Calculated properties

At the r2SCAN+rVV10 level, monoclinic Sr6As2PI3 (C2/m, #12) shows a DOS effective mass md* of the conduction band of 1.0 m0, a conduction band effective density of states Nc at room temperature of 2.7e+19 cm⁻³, an energy offset of the second conduction band from the first of 0.43 eV, a valence-band hole effective mass of 3.4 m0, a hole DOS effective mass of 5.1 m0 and a 300 K effective density of valence-band states NV of 2.9e+20 cm⁻³. At the r2SCAN+rVV10 level, alpha-tetraphosphorus tetrasulfide (C2/c, #15) shows a DOS effective mass md* of the conduction band of 4.0 m0, a conduction band effective density of states Nc at room temperature of 2e+20 cm⁻³, an energy offset of the second conduction band from the first of 0.00 eV, a valence-band hole effective mass of 1.3 m0, a hole DOS effective mass of 1.6 m0 and a 300 K effective density of valence-band states NV of 5.1e+19 cm⁻³.